First-principles data

We ran HSE06 on SiTeS (C2/m) and found that its calculated energy gap is 1.87 eV. We ran diffusion Monte Carlo on cohesion (with LDA's fixed nodes, against r2SCAN+rVV10) on Na3AlTe3 (P21/c) and found that its cohesive energy correction ΔE_coh from diffusion quantum Monte Carlo is -0.03 eV/atom. When Cs6Na2MnW6O24·12H2O (R-3m) is calculated with r2SCAN+U+rVV10 (remark: the magnetic order is undecided), the net spin moment is 0.04 μ_B/atom. When Ni5Sb2 (C2/m) is calculated with PBEsol+DMFT at 600 K with a fixed double counting, the relative DMFT spectral weight of the magnetic ions at the poorer gap edge (taken as 0 for no gap or a gap set by a wide band) is 0.00 %. We ran HSE06 on Ca3V2O7 (Cmc21) (remark: the magnetic order is undecided) and found that its net spin moment is 0.17 μ_B/atom. When Sb3AsTe3 (R3m) is calculated with r2SCAN, the G is 19.2 GPa and the modulus of elasticity is 47 GPa. When Zr2Ni17 (R-3m) is calculated with r2SCAN, the net spin moment is 0.38 μ_B/atom. When Zn5SeS4 (P3m1) is calculated with r2SCAN, the formation energy per atom is -0.94 eV/atom.